First-principles data

r²SCAN+rVV10 gives triclinic C$_{15}$H$_{15}$Cl$_2$N$_3$O$_4$ (P$\bar{1}$) an electrons per atom (filled shells, N 2p) of 3.6, a band centre from the valence band top (filled shells, N 2p) of -4.27 eV, an electrons per atom (filled shells, Cl 3p) of 5.1 and a band centre from the valence band top (filled shells, Cl 3p) of -3.30 eV.

r2SCAN gives orthorhombic AgSeY$_2$ (Cmcm) an elastic constant (C11) of 111 GPa, an elastic constant (C12) of 35.1 GPa, an elastic constant (C13) of 75.1 GPa, an elastic constant (C22) of 148 GPa, an elastic constant (C23) of 46.2 GPa and an elastic constant (C33) of 113 GPa.